the In0.1875Al0.6875Ga0.125Sb/InAsSb (25% Sb) heterojunction, (110) orientation, at the in-plane lattice constant of InAs0.75Sb0.25 was studied in HSE06 with spin–orbit coupling, where its CBO (InAs0.75Sb0.25 relative to In0.1875Al0.6875Ga0.125Sb) equals -1.39 eV, its VBO (In0.1875Al0.6875Ga0.125Sb relative to InAs0.75Sb0.25) equals 0.119 eV, its calculated bandgap of In0.1875Al0.6875Ga0.125Sb equals 1.32 eV and its calculated bandgap of InAs0.75Sb0.25 equals 0.0503 eV. Within r²SCAN+rVV10, the titanium nitride (110)/ML MoSi2N4 contact is found to have a work per unit area to rigidly separate the interface of 0.751 J m-2, an interlayer distance of 2.65 Å, a WF of the contact of 3.08 eV and a sheet-induced vacuum level shift of 0.330 eV. Ti2InN(0001) deposited on copper(110), coincidence cell 4 was studied in r²SCAN+rVV10, where its work of separation equals 4.12 J m-2, its shortest interfacial contact distance equals 2.47 Å and its interfacial contact potential equals 0.251 eV. Within r²SCAN+rVV10, MoSi2N4 on BiTeCl is found to have an adhesion energy of 13.6 meV/Å², an interlayer distance of 3.23 Å and an interface dipole energy of -0.0303 eV. Within r²SCAN+rVV10, AlB2-type yttrium disilicide (11-20) deposited on cadmium diarsenide (100) is found to have a shortest interfacial contact distance of 2.38 Å and an interface dipole potential of -0.519 eV. Within r²SCAN+rVV10, zirconium dichloride (0001) deposited on copper indium diselenide (101) is found to have a work of separation of 0.189 J m-2, a shortest interfacial contact distance of 3.38 Å and an interface dipole potential of -0.185 eV. the In0.125Al0.5625Ga0.3125N/InGaN (18.75% In) heterojunction, (0001) orientation, at the in-plane lattice constant of ZnO was studied in HSE06 with spin–orbit coupling (remark: this method failed a lab check: barrier for holes), where its VBO (In0.125Al0.5625Ga0.3125N relative to In0.1875Ga0.8125N) equals -0.459 eV. orthorhombic cesium cyanate (Ima2) was studied in r2SCAN, where its V/N equals 21 Å^3/atom.